First-principles data

crystal & case & functional & remark & result \\
\hline
interfacial Ge dangling bond (Si₂Ge back-bonds) at SiO$_2$ on unstrained Si$_{0.25}$Ge$_{0.75}$(001) & depth in Si$_{0.25}$Ge$_{0.75}$ = 1.4 Å, relative to interface 1 & r²SCAN & one site in one model; the same calculation in HSE06 failed its lab check on Si and SiC & effective correlation energy U (charge 0) 0.57 eV \\
interstitial H near the interface of HfO2/SiO2 on Si(110) & 2.3 Å into the amorphous HfO2 from interface 3, the second interface of SiO2 with HfO2, bonded to 1 O at charge +1, bonded to 3 Hf at charge -1 & HISS & one site in one model; its depth differs with its charge; the same calculation in HSE06 missed its lab check & effective correlation energy U (charge 0) -3.61 eV \\
self-trapped holes (a peroxide at charge +2) in amorphous In-Ga oxide (In:Ga = 2:1) & on atoms within a few Å of an O site at the top of the valence band, originally bonded to In at 2.02 Å, In at 2.07 Å, In at 2.14 Å & HSE & a learned potential made the glass; not checked against measurements, and a related check on crystals missed; a single hole may be bound too weakly; one site in one model & effective correlation energy U -0.99 eV \\
molecular O$_2$ interstitial defect in low-density a-InGaZnO$_4$ (5.24 g/cc) & adjacent to a void, where the charge 0 state is a triplet O$_2$ molecule with no metal bound to either O & DD-PBE0 & a learned potential made the glass; not checked against measurements, and a related check on crystals missed; one site in one model; includes a lasting rearrangement of the glass & effective correlation energy U 0.38 eV \\
interstitial O$_2$ in amorphous In-Zn-O (In:Zn = 1:2) & site: beside a void, species at charge 0: triplet O$_2$, metal bonds: In at 2.62 Å for one O, none for the other O & r²SCAN & a learned potential made the glass; not checked against measurements, and a related check on crystals missed; one site in one model & effective correlation energy U 0.31 eV \\
interstitial C near the interface of SiO2 on the polar faces of 4H-SiC & 0.5 Å into the 4H-SiC from interface 1, the Si face, (0001), of 4H-SiC against SiO2, bonded to 2 C + 1 Si at charge +2, bonded to 1 C + 3 Si at charge -2 & HISS & one site in one model; a lower state of another sort isn't counted; the same calculation in HSE06 missed its lab check & effective correlation energy U (charge 0) 1.35 eV \\
a-HfO$_2$/a-Al$_2$O$_3$ interface with a nearby oxygen vacancy & interface 2, depth 5.2 Å into a-HfO$_2$, 4 hafnium neighbors & r²SCAN & one site in one model; a lower structure may be missing; the same calculation in HSE06 missed its lab check & effective correlation energy U (charge +1) -0.10 eV \\
peroxo species hosting self-trapped holes (charge state +2) in amorphous In-Ga-Zn-O (cation composition 1:1:2) & on atoms within a few Å of an O site at the VBM, initial bond lengths O–Ga 1.82 Å and O–Zn 1.90, 2.03, 2.22 Å & DD-PBE0 & a learned potential made the glass; not checked against measurements, and a related check on crystals missed; a single hole may be bound too weakly; one site in one model; includes a lasting rearrangement of the glass & effective correlation energy U -0.15 eV \\
interstitial oxygen in amorphous indium gallium oxide (In:Ga = 1:2) & site where the 0 charge state forms a peroxide anion, each O coordinated to two Ga, at 1.88 and 2.12 Å for one O and 2.00 and 2.01 Å for the other & HSE06 (relaxed in HSE06) & a learned potential made the glass; not checked against measurements, and a related check on crystals missed; one site in one model; includes a lasting rearrangement of the glass & effective correlation energy U -0.03 eV \\
interstitial oxygen in amorphous indium zinc oxide (In:Zn = 5:1) & at a site where it rests at charge 0 as a peroxide ion, with O bonded to In at 2.31 Å, In at 2.36 Å, In at 2.42 Å, and O bonded to Zn at 2.06 Å, In at 2.20 Å, In at 2.39 Å & r²SCAN & a learned potential made the glass; not checked against measurements, and a related check on crystals missed; a single hole may be bound too weakly; one site in one model; a lower form of another sort isn't counted & effective correlation energy U -0.70 eV \\
H_i close to the Si(001)–Si$_4$O$_5$N$_2$ boundary & Δz = 8.2 Å into Si from interface 2, 2 Si bonded in the +1 state, 1 Si in the -1 state & TASK & one site in one model; the same calculation in HSE06 missed its lab check & effective correlation energy U (charge 0) -0.01 eV \\
nitrogen-on-oxygen substitutional defect in amorphous indium-gallium-zinc oxide (In:Ga:Zn molar ratio of 10:1:1) & site-averaged & DD-PBE0 & a learned potential made the glass; not checked against measurements, and a related check on crystals missed; a single hole may be bound too weakly & effective correlation energy U 0.03 eV \\
nitrogen-on-oxygen substitutional defect in amorphous indium-gallium-zinc oxide (In:Ga:Zn molar ratio of 2:2:1) & O site, original bond lengths 1.89 Å (Ga), 2.08 Å (In), 2.09 Å (In) & r²SCAN & a learned potential made the glass; not checked against measurements, and a related check on crystals missed; a single hole may be bound too weakly; one site in one model & effective correlation energy U -0.87 eV \\
+2 charge state of a peroxide created by self-trapping of holes in a-In-Ga-O (In-to-Ga ratio of 3 to 1) & on atoms within a few angstroms of one oxygen site at the valence band top, originally bonded to indium atoms at 2.01, 2.09 and 2.11 Å & HSE06 (relaxed in HSE06) & a learned potential made the glass; not checked against measurements, and a related check on crystals missed; one site in one model & effective correlation energy U -0.75 eV \\
nitrogen-on-oxygen substitutional defect in amorphous indium-gallium-zinc oxide (In:Ga:Zn molar ratio of 2:3:1) & site: O, original bonds: O–Ga 1.81 Å, O–Ga 1.87 Å, O–In 2.25 Å & DD-PBE0 & a learned potential made the glass; not checked against measurements, and a related check on crystals missed; a single hole may be bound too weakly; one site in one model & effective correlation energy U -0.35 eV \\
interstitial oxygen in amorphous gallium zinc oxide (Ga:Zn = 1:5) & site where the 0 charge state forms a peroxide anion, each O coordinated to two Zn, at 2.03 and 2.04 Å for one O and 1.90 and 2.16 Å for the other & HSE & a learned potential made the glass; not checked against measurements, and a related check on crystals missed; a single hole may be bound too weakly; one site in one model & effective correlation energy U -0.19 eV \\
interstitial H near the a-SiO$_2$/a-InGaZnO$_4$ interface in structure model 2 & on the a-SiO$_2$ side, 4.0 Å from interface 2, bonds: 1 O at charge +1, 1 Si at charge -1 & HSE & one site in one model; its depth differs with its charge; this method missed its lab check & effective correlation energy U (charge 0) -3.09 eV \\
nitrogen-on-oxygen substitutional defect in amorphous indium-gallium-zinc oxide (In:Ga:Zn molar ratio of 4:2:3) & O site, original bond lengths Ga–O 1.88 Å, Zn–O 2.05 and 2.06 Å, In–O 2.41 Å & r²SCAN & a learned potential made the glass; not checked against measurements, and a related check on crystals missed; a single hole may be bound too weakly; one site in one model & effective correlation energy U -0.10 eV \\
interstitial H near the interface of SiO2 on Si(111) & 0.1 Å into the amorphous SiO2 from interface 2, bonded to 2 Si at charge +1, bonded to 1 Si at charge -1 & HISS & one site in one model; the same calculation in HSE06 missed its lab check & effective correlation energy U (charge 0) 0.04 eV \\
interstitial oxygen in amorphous indium gallium oxide (In:Ga = 1:5) & site relaxing to a peroxide at q = 0, first O: d(O–Ga) = 1.85, 2.34 Å, second O: d(O–Ga) = 1.96 Å, d(O–In) = 2.18 Å & HSE06 (relaxed in HSE06) & a learned potential made the glass; not checked against measurements, and a related check on crystals missed; one site in one model; includes a lasting rearrangement of the glass & effective correlation energy U -0.66 eV \\
N on O's site in amorphous In-Ga-Zn oxide (In:Ga:Zn = 1:1:4) & at an O site originally bonded to Zn at 1.99 Å, Zn at 2.03 Å, Zn at 2.04 Å, Zn at 2.09 Å & HSE & a learned potential made the glass; not checked against measurements, and a related check on crystals missed; a single hole may be bound too weakly; one site in one model & effective correlation energy U -0.16 eV \\
an O vacancy near the interface of Hf0.5Zr0.5O2/SiO2 on Si(001) & 0.1 Å into the amorphous Hf0.5Zr0.5O2 from interface 3, the second interface of SiO2 with Hf0.5Zr0.5O2, at a site bonded to 1 Si + 1 Zr & HSE & one site in one model; a lower structure may be missing; this method missed its lab check & effective correlation energy U (charge +1) -1.63 eV \\
a Ge vacancy near the interface of SiO2 on relaxed Si0.75Ge0.25(001) & 7.9 Å into the Si0.75Ge0.25 from interface 1, at a site bonded to 1 Ge + 3 Si & r²SCAN & one site in one model; not converged with the cell's size; the same calculation in HSE06 missed its lab check & effective correlation energy U (charge -1) 0.38 eV; effective correlation energy U (charge -2) 0.48 eV; effective correlation energy U (charge -3) 0.21 eV \\
interstitial O in amorphous In2O3 & at a site where it rests at charge 0 as a peroxide ion, with O bonded to In at 2.20 Å, In at 2.49 Å, In at 2.58 Å, In at 2.65 Å, and O bonded to In at 2.21 Å, In at 2.27 Å, In at 2.31 Å & DD-PBE0 & a learned potential made the glass; not checked against measurements, and a related check on crystals missed; a single hole may be bound too weakly; one site in one model & effective correlation energy U -0.96 eV \\
nitrogen-on-oxygen substitutional defect in amorphous indium-gallium-zinc oxide (In:Ga:Zn molar ratio of 4:1:1) & site: O, original bonds: O–In 2.08 Å, O–In 2.12 Å, O–In 2.13 Å & HISS & a learned potential made the glass; not checked against measurements, and a related check on crystals missed; a single hole may be bound too weakly; one site in one model & effective correlation energy U 1.69 eV \\
nitrogen incorporated in place of oxygen in an amorphous Ga-Zn-O network (Ga-to-Zn ratio of 1 to 2) & O site, original bond lengths 1.82 Å (Ga), 1.92 Å (Zn), 1.99 Å (Zn) & DD-PBE0 & a learned potential made the glass; not checked against measurements, and a related check on crystals missed; a single hole may be bound too weakly; one site in one model & effective correlation energy U 1.15 eV \\
nitrogen-on-oxygen substitutional defect in amorphous indium-gallium-zinc oxide (In:Ga:Zn molar ratio of 5:1:6) & O site, original bond lengths 1.82 Å (Ga), 1.85 Å (Zn), 2.06 Å (In) & HISS & a learned potential made the glass; not checked against measurements, and a related check on crystals missed; a single hole may be bound too weakly; one site in one model & effective correlation energy U -0.01 eV \\
an O vacancy near the interface of orthorhombic Hf0.5Zr0.5O2(100) on amorphous SiO2 & 0.6 Å into the amorphous SiO2 from interface 1, at a site bonded to 1 Hf + 1 Si & TASK & one site in one model; includes a wider rearrangement of the stack; not converged with the cell's size; the same calculation in HSE06 missed its lab check & effective correlation energy U (charge +1) -3.19 eV \\
interstitial H near the interface of Al2O3 on As-terminated In0.5Ga0.5As(001) & 1.6 Å into the In0.5Ga0.5As from interface 2, the lower As-terminated (001) face of In0.5Ga0.5As against Al2O3, bonded to 1 As at charge +1, bonded to 1 As at charge -1 & HISS & one site in one model; its depth differs with its charge; the same calculation in HSE06 missed its lab check & effective correlation energy U (charge 0) -0.12 eV \\
N on O's site in amorphous In-Ga-Zn oxide (In:Ga:Zn = 3:2:1) & at an O site originally bonded to In at 2.08 Å, In at 2.13 Å, In at 2.27 Å & r²SCAN & a learned potential made the glass; not checked against measurements, and a related check on crystals missed; a single hole may be bound too weakly; one site in one model & effective correlation energy U -0.14 eV \\
nitrogen-on-oxygen substitutional defect in amorphous indium-gallium-zinc oxide (In:Ga:Zn molar ratio of 1:3:2) & first shell of the O site before the defect is introduced: Ga at 1.82 Å, Zn at 1.99, 2.00 and 2.02 Å & HSE & a learned potential made the glass; not checked against measurements, and a related check on crystals missed; a single hole may be bound too weakly; one site in one model & effective correlation energy U -0.32 eV \\
O-vacancy defect near the interface between GeO$_2$ and Ge(001) & interface 2, depth 2.5 Å into a-GeO$_2$, 2 germanium neighbors & HISS & one site in one model; not converged with the cell's size; the same calculation in HSE06 missed its lab check & effective correlation energy U (charge +1) 0.14 eV; effective correlation energy U (charge 0) 1.99 eV \\